Crystal & Symmetry & System & Theory & Remark & Result \\
\hline
AlMo & Cmmm, no. 65 & - & DFT-PBEsol & doubtful: it includes the strain energy of another functional's geometry & enthalpy of formation -0.11 eV per atom \\
Y2Pd2Pb & P4/mbm & neutral Pd-on-Pb antisite, 30-atom cell & DFT-r2SCAN & - & mean density of states in a window of roughly ±0.4 eV centred on EF 0.500 states/eV per atom \\